Compound	Space group	System	Method	Remark	Result	expt.
BO₃W	R-3c, #167	-	HSE06 hybrid DFT	-	computed electronic band gap 2.60 eV	-
ClHfK₂Te₂	P6₃/mmc, #194	-	r²SCAN+rVV10	-	volume per atom 29.8 Å³/atom	-
patronite vanadium tetrasulphide	-	-	Boltzmann equation in r²SCAN+rVV10	without scattering by spins	ratio of maximum to minimum directional lattice thermal conductivity at 300 K from the Boltzmann transport equation with the r2SCAN functional 17.79; lattice thermal conductivity along the least conductive direction at 300 K (BTE, r2SCAN) 1.04 W/(m·K); direction-averaged lattice thermal conductivity κL at 300 K from dispersion-corrected r2SCAN 6.9 W/(m·K)	-
MnO₄Pb₂	P4₂/mbc, #135	-	r²SCAN+U	-	E_f -1.56 eV per atom	-
In₂Pd₃S₂	R-3m, #166	-	r2SCAN meta-GGA	-	magnetic moment per atom 0.00 μB/atom	-
ordered Ba₀.₂₅Sr₀.₇₅MnO₃	Im-3m, #229	-	r²SCAN+U	-	volume per atom 11.2 Å³/atom	-
lutetium sesquioxide	R-3c, #167	temperature: 300, mass of: O, mass: 4.0	Boltzmann equation in r²SCAN, with O's mass set to 4	-	Tr(κph)/3 at T = 300 K from the phonon Boltzmann equation at the r2SCAN level, with one atomic species assigned a different mass 26.94 W/(m·K); largest principal value of the r2SCAN BTE lattice thermal conductivity tensor at 300 K with the mass of one element artificially altered 28.14 W/(m·K); lattice thermal conductivity along the least conductive direction at 300 K (BTE, r2SCAN, one element's atomic mass modified) 24.53 W/(m·K); ratio of κph along the most conductive direction to that along the least conductive at 300 K with one element assigned a different mass (Boltzmann transport, r²SCAN meta-GGA) 1.15; orientationally averaged lattice thermal conductivity κl at 300 K with monoisotopic elements and mass substitution on one species (Peierls–Boltzmann equation, r2SCAN) 26.95 W/(m·K); mean phonon Γ/ω at 300 K (r2SCAN BTE, atomic mass of one species altered) 1.00 %	-
SnRe2O6	P-31m	-	r2SCAN meta-GGA	-	bulk modulus 252 GPa	-
rocksalt lead monosulfide	-	carriers: both	HSE06 hybrid DFT	-	smallest HSE06 direct gap between the first and second conduction bands near the band edge 1.7 eV; smallest vertical energy difference, up to 5 eV, between the electron band and the next band near the conduction band edge in HSE06 1.70 eV; HSE06 hole effective mass along the lightest direction 0.10 m_0; HSE06 hole effective mass along the heaviest direction 0.10 m_0; HSE06 density-of-states hole mass mdh 0.23 m_0; assured m*_DOS,h (HSE06) 0.23 m_0	-
Ca6BiSbN2	Fm-3m	-	r²SCAN+rVV10	-	theoretical density 4.37 g cm⁻³; energy above the lowest-energy combination of other phases 1 meV per atom; atomisation energy per atom 4.12 eV per atom	-
Ir₃ScSi₇	R-3c, #167	-	r2SCAN meta-GGA	-	shear modulus G 128 GPa; tensile modulus 315 GPa	-
AlOs₂Ti(2 1 0) slab	Fm-3m, #225	-	r2SCAN meta-GGA	-	surface energy per unit area 2.98 J/m2	-
carborundum	Pbca, #61	-	HSE06 hybrid DFT	-	computed minimum direct band gap 3.43 eV; theoretical density 3.18 g cm⁻³; energy above the lowest-energy combination of other phases 58 meV per atom	SiC (P63mc): density 3.217 g/cm³ (green abrasive grain, 99.5% SiC); SiC (cubic, F-43m): smallest direct gap 6.0 eV (300 K)
AuBiTe	C2/c, #15	-	r²SCAN+rVV10	-	computed electronic band gap 0.00 eV	-
trilithium vanadate	I-42m, #121	-	r²SCAN+U	-	theoretical density 2.69 g cm⁻³	-
C₉Hf₁₄Zr₂	P3m1, #156	-	DFT (PBEsol)	-	E_f -0.74 eV per atom	-
Cu5MgGe2O8	C2/m	-	r2SCAN meta-GGA	-	E_f -1.34 eV per atom	-
Ti15MoN17Br15	P4mm	-	r2SCAN meta-GGA	-	volume per atom 21.6 Å³/atom	-
HKTe	Pbca, #61	-	a calculation of effective masses (r²SCAN on HSE06+D3's structure, without spin-orbit coupling)	-	energy separation to the next band at the valence band maximum 0.19 eV	-
GeMn₂	P4/nmm, #129	-	r2SCAN meta-GGA	-	volume per atom 14.7 Å³/atom	-
Sc15Ru20In4Ga	P1	-	r2SCAN meta-GGA	-	shear modulus G 71 GPa; tensile modulus 185 GPa	-
Ag₂Cr₃Hf₄O₂₄Si₃	C2, #5	-	r2SCAN meta-GGA	-	E_f -2.59 eV per atom	-
Pm₃S₄	I-43d, #220	spin-unpolarized	r²SCAN+rVV10	-	E_f -2.39 eV per atom	-
Li2PdSi	F-43m	-	r2SCAN meta-GGA	-	shear modulus G 46 GPa; tensile modulus 119 GPa	-
BaCaSn	Pnma	temperature: 600, bands: hse06, carriers: electrons, doping: 19	strained cells' stresses (r²SCAN)	-	longitudinal elastic modulus (AMSET input) 56 GPa	-
PbYBiZrO6	P1	-	HSE06 with spin-orbit coupling	-	uniaxial spin fraction at the CB edge (HSE06) 58 %; CBM spin splitting (HSE06) 7 meV; HSE06 band gap including spin-orbit coupling 2.92 eV; HSE06 spin splitting at the valence band maximum 23 meV; linear-in-k spin-splitting parameter of the conduction band edge from HSE06 0.27 eV Å; HSE06-calculated overall uniaxial share of spin polarisation at the conduction band edge 58 %	-
MoRu₂Ti(2 1 1) slab	Fm-3m, #225	-	DFT (PBEsol)	-	surface energy per unit area 2.39 J/m2	-
IrSc₃Se₃	Pm-3m, #221	-	r2SCAN meta-GGA	-	E_f -1.33 eV per atom	-
As₂CoNiScZr	R3m, #160	-	r2SCAN meta-GGA	-	E_f -0.98 eV per atom	-
Ag2ZnSnS4	I-4	-	r²SCAN's bands and phonons, by Fröhlich's formula	-	larger of the electron and hole Fröhlich coupling constants, using r2SCAN phonons 0.7	-
BNi₅Si₂	I4/mcm, #140	-	r2SCAN meta-GGA	-	E_f -0.44 eV per atom	-
BrCa₂NaPbSe₃(1 0 0) slab	Pmmm, #47	-	r2SCAN meta-GGA	may be polar	surface energy per unit area 0.38 J/m2	-